Task: estimate the r²SCAN result for a dilute La impurity in MnP-type NiSi (remark: it replaces Si).
Answer: solution energy at the solubility limit 4.29 eV and ΔV 19.4 Å³ per solute atom